A dilute Cr solute in Co2N [Pnnm] was studied in DFT-r2SCAN, where its ΔH_sol(Cr on Co site) equals -0.76 eV, its solution energy of Cr on the Co site at saturation equals 0.96 eV and its ΔV per Cr-for-Co substitution equals 2.3 Å3.